Simulation summary

Compound	Symmetry	System	Method	Lowest optical phonon frequency at Γ (imaginary shown as negative) [cm⁻¹]
AlBP2	P-4m2	-2.25% biaxial strain in the (110) plane, other dimensions held	PET-OMat-S (machine-learned potential)	189.6